Calculations on In2MgSe3Te (space group R3m) with r²SCAN yield a density of 4.99 g/cm³, an energy relative to competing phases of 59 meV/atom, a cohesive energy per atom of 3.15 eV atom⁻¹ and a density of states at the Fermi energy of 0.05 per eV per atom.

Calculations on NaTlGa2Se4 (space group I422) with HSE06 yield a computed bandgap of 2.8 eV.